[RPBE] NiPd4Ti3Si8 (space group Pm): theoretical band-gap energy = 0.0 eV